the aqueous cleavage of the Si-O bond of Si(CH3)2(OH)-OSiH3 (a cluster model of a low-k organosilicate) by HO2⁻ (keeping its O-O bond), 3 further explicit waters, etchant at 1 mol/L, associative path | PBE0-D3(BJ)/SMD//B3LYP-D4 (remark: this method missed its lab check) | Gibbs free energy barrier at 25 °C (largest rise from the reactants or any preceding minimum): 66.8 kJ mol⁻¹ | log10 k (Eyring, per bond, k in s⁻¹, 25 °C, 1 M etchant): 1.1
nonpolar orthorhombic Pbcn polymorph of Hf0.5Zr0.5O2 in which Sc occupies 3.12% of the metal positions and F occupies 1.56% of the anion positions, stress-free, Zr16Hf15ScO63F SQS supercell, one configuration | r²SCAN (remark: not checked against measurements) | ΔE relative to the polar Pca2_1 phase: 50.9 meV per formula unit
uncovered (111) face of CoSi2 with a terminal silicon–cobalt–silicon trilayer, surface Co atom (bonded to 7 Si, and to Ta of the adsorbate; 0.4 Å below the adsorbate-free surface's top heavy atom) beside intact adsorbed TaF5, adsorbate coverage of 0.91 per nm² | RPBE ΔSCF on r2SCAN+rVV10 geometries (remark: its lab check passed, but had no case like this; partly dissociated, with a bond stretched by over 18%; its calibration, in a metal, may not carry over) | Co 2p3/2 BE (vs. EF, one-point calibration to experiment): 778.95 eV
orthorhombic Sb2Se3 (Pnma), interstitial Ti (Ti_i) | r2SCAN+rVV10 with HSE06 band edges (remark: a lower state may be missing; a charge may not be stable; such peaks were too low in GaN) | PL peak position for radiative hole capture by the +3 charge state: 0.52 eV
Al2Pt (Fm-3m), Na dopant on a Pt site (Na_Pt) | r²SCAN (remark: not checked against measurements) | defect formation energy of dissolved Na, chemical potentials fixed by bulk Na and bulk Pt: 4.63 eV
Rh (Fm-3m), Os on Rh's site | r²SCAN | partial charge on osmium from Bader analysis: 0.19 e | μ(Os): 0 Bohr magnetons | trace of the relaxation volume tensor: 0.2 Å³ | d_min(Os-Rh): 2.67 Å
bixbyite In2O3 (Ia-3), Mg-vacancy pair (Mg_In–Vac_In), 6-fold O-coordinated In site (mean distance 2.18 Å) and 6-fold O-coordinated In site (mean distance 2.19 Å), total magnetic moment 0 μB for q = -2 and 1 μB for q = -3, metastable configuration for q = -2 | HISS (remark: one charge is never the lowest (negative U); a lower electronic state was found; the pair isn't bound at some charges; one vibration describes it poorly; such values missed their lab check) | Huang–Rhys factor on the q = -2 potential energy surface, starting from the q = -3 structure: 56 | accepting-mode phonon energy ħΩ for charge state -2, along the -2/-3 configuration coordinate: 60 meV | accepting-mode phonon energy ħΩ for charge state -3, along the -2/-3 configuration coordinate: 35 meV
the reaction CH3OH* → CH3* + OH* on Ir(211) precovered with 1.6 (MeCp) per nm², 1.82 nm² cell | rev-vdW-DF2 (remark: this method missed its lab check on clean surfaces' barriers; a lower path, on which other bonds change too, may exist; the clean surface's cell may differ in width) | difference in gas-referenced transition-state energy between the covered and clean surfaces (covered − clean): 0.11 eV
amorphous In-Ga-O with In:Ga = 3:1, O atom (neighbours Ga at 1.85 Å (which has 5 O), In at 2.05 Å (5 O), In at 2.12 Å (5 O); 2.39 Å from the defect) at an O vacancy (charge +2; the missing O was bonded to 3 In and 1 Ga; nearest metals In at 2.2 Å, Ga at 2.2 Å, In at 2.3 Å, In at 2.5 Å and In at 3.3 Å), broadened by 1 eV, energy scale aligned to the experimental peak of ZnO | r2SCAN with a full core hole (remark: such values missed their lab check; a learned potential made the glass; the structure isn't a minimum in HSE06) | O K-edge XANES onset energy at σ = 0.25 Mb: 531.60 eV | normalized first moment of the O K-edge XAS spectrum over 528–548 eV: 539.06 eV | O K-edge XAS peak position (1st of 5 peaks): 533.5 eV | O K-edge absorption peak energy (2nd of 5 peaks): 536.9 eV | O K-edge XANES peak position (peak 3 of 5): 538.7 eV | O K-edge XAS peak position (4th of 5 peaks): 542.3 eV
near-interfacial S-vacancy defect in a stack of hexagonal BN on single-layer MoS2, 1.5 Å from interface 1, on the MoS2 monolayer side | r2SCAN+rVV10 (remark: one site in one model; the defect moves or rebonds away from this site; includes a wider rearrangement of the stack; a broken-symmetry spin state; the same calculation in HSE06 missed its lab check) | Fermi level at the 0/-1 charge-state crossover, relative to the monolayer MoS2 VBM: 1.35 eV
pristine (110) facet of Cu, ordered monolayer of the phosphonic acid C8H19O3P (R-PO(OH)2 → RPO3H* + ½ H2, R = octyl), coverage 3.72 molecules nm⁻², 1 per surface cell | rev-vdW-DF2 (remark: not checked against measurements; a thicker slab binds a little more weakly) | reaction energy per molecule relative to the uncoated surface and gas-phase molecules (negative = favorable): -2.52 eV | grafting energy per unit area from the vapour onto the ungrafted surface (negative = favourable): -9.4 eV/nm²
a Si vacancy near the interface of Al2O3 on 4H-SiC(0001), 5.9 Å into the 4H-SiC from interface 1, the Si face, (0001), of 4H-SiC against Al2O3, at a site bonded to 4 C | HSE (remark: one site in one model; the defect moves or rebonds away from this site; this method missed its lab check; includes rebonding) | vertical transition level for charge 0 to -1 above the VBM of 4H-SiC: 2.96 eV | Franck-Condon relaxation energy in charge state -1 after the vertical transition from 0: 0.88 eV | vertical transition level for charge -1 to 0 above the VBM of 4H-SiC: 1.05 eV | Franck-Condon relaxation energy in charge state 0 after the vertical transition from -1: 1.03 eV | mass-weighted atomic displacement on charge capture or emission, ΔQ (0/-1): 9.3 amu^½ Å
product complex of the gas-phase protolysis WH2Cp2 + PH3 → WH2(PH2)Cp + CpH, S = 0 | ωB97X-D3(BJ) | tungsten–carbon distance for the bond that the reaction cleaves: 2.25 Å | tungsten-carbon bond order from Mayer analysis for the bond that the reaction breaks: 2.49 | hydrogen–phosphorus distance for the bond that the reaction cleaves: 3.74 Å | hydrogen-phosphorus bond order from Mayer analysis for the bond that the reaction breaks: 0.00 | r(W–P) for the bond made in the reaction: 2.52 Å | W-P Mayer bond order (bond formed by the reaction): 1.00
initially bare monoclinic WO3(001), after adsorbing 0.9 HCl per nm², 1.08 nm² cell | r2SCAN+rVV10 | highest occupied energy level in the top half of the slab with respect to vacuum: -8.13 eV | lowest unoccupied state in the upper half of the slab, referenced to the vacuum level: -6.78 eV
amorphous In-Ga oxide (In:Ga = 1:2), O atom (bonded to 1 In and 2 Ga; 2.97 Å from the defect) at interstitial H (charge +1; as a hydroxyl; nearest metals Ga at 2.4 Å, Ga at 2.4 Å, Ga at 3.0 Å, Ga at 3.1 Å and In at 3.4 Å) | HSE06 on r2SCAN geometries (remark: such values missed their lab check; a learned potential made the glass) | electric quadrupole coupling constant C_Q of the O-17 nucleus: 4.79 MHz
ZnEt2 adsorbed on bare 4H-SiC(11-20), coverage 0.93 per nm², reacted: split into ZnC2H5 (on C and Si) and C2H5 (on Si), 1 Zn-C bond opened | RPBE-D3//r2SCAN+rVV10 (remark: the same calculation in r2SCAN+rVV10 missed its lab check; other products may be lower) | reactive adsorption energy E_ads vs. gas-phase adsorbate (more negative = stronger binding): -2.94 eV
perovskite-type SrZrO3 incorporating 1 Al on the Zr sublattice and 1 H in the interstices per 8 formula units, stress-free P1 cell, most stable ordering found, pseudocubic frame with a ≤ b ≤ c | LDA (remark: not checked against measurements; includes local shifts around the defects) | average Zr polar off-centering along a: 0.012 Å | mean polar displacement Δ_Zr along b: 0.005 Å | average polar displacement of Zr along c: 0.005 Å
wurtzite AlN (P63mc), Mo on Al's site, charge 0, spin 1/2, about Cs symmetry, nucleus: Mo with 5 N at 1.98 to 2.63 Å, part of the defect and with the most spin | PBEsol on HSE06 geometries (remark: the ground state is unsure) | site spin magnetisation (Voronoi-cell integration): 0.732 electrons
the reactant complex of the gas-phase ligand exchange Ir(hfac)(CO)2 + BH3 → IrH(CO)2 + BH2OC(CF3)(CHC(CF3)(O)), singlet; hfac: hexafluoroacetylacetonate | ωB97X-D3(BJ) | iridium–oxygen distance for the bond that the reaction cleaves: 2.05 Å | iridium-oxygen bond order from Mayer analysis for the bond that the reaction breaks: 0.92 | boron–hydrogen distance for the bond that the reaction cleaves: 1.21 Å | boron-hydrogen bond order from Mayer analysis for the bond that the reaction breaks: 0.96 | r(Ir–H) for the bond made in the reaction: 2.76 Å | Ir-H Mayer bond order (bond formed by the reaction): 0.00
intermediate in the aqueous cleavage of the B-O bond of B(OH)2-OSi(OH)3 (a cluster model of borosilicate glass) by F⁻, 2 further explicit waters, etchant at 1 mol/L, associative path; at this point: adduct | ωB97M-V/SMD//B3LYP-D4 | WBI of the B–O bond to the leaving group: 0.77 | intrinsic atomic orbital (IAO) charge on the B center: 0.94 e | IAO-derived partial atomic charge on the O being displaced: -0.93 e | WBI(B–F, new bond): 0.68
bare InP(110) surface, surface P atom (bonded to 2 In, and to O of the adsorbate; 1.3 Å above the adsorbate-free surface's top heavy atom) beside intact adsorbed O2, adsorbate coverage of 0.68 per nm² | r2SCAN on r2SCAN+rVV10 geometries (remark: a bond of the surface opens) | ground-state Bader charge of P: 0.35 e | QTAIM charge of P in the presence of the core hole, including the hole's charge: 0.24 e
Al3Pt2 (P-3m1), suspended 0.58 nm diameter [2-1-10]-oriented nanowire, 7 atoms per unit cell, composition Al4Pt3 | PBEsol on rescaled r2SCAN geometries (remark: functionals differ widely on its moments) | largest local magnetic moment on any atom: 0.00 Bohr magnetons
bare RuAl(110) surface, ordered monolayer of the amine C10H6F17N (R-NH2 → RNH2*, R = 1H,1H,2H,2H-perfluorodecyl), coverage 3.19 molecules nm⁻², 2 per surface cell | r2SCAN+rVV10 on rev-vdW-DF2 geometries (remark: not checked against measurements; r2SCAN+rVV10's magnetism here may be an artefact) | reaction energy per molecule relative to the uncoated surface and gas-phase molecules (negative = favorable): -2.07 eV | WF of the uncoated surface: 4.82 eV
gas-phase reaction Ga(C2H5)2(OH) + H2O → Ga(C2H5)(OH)2 + C2H6 | ωB97M-V//ωB97X-D3(BJ) (remark: this method missed its lab check on activation energies) | enthalpy barrier at 298 K with respect to the free reactants on the singlet potential energy surface: 51.3 kJ mol⁻¹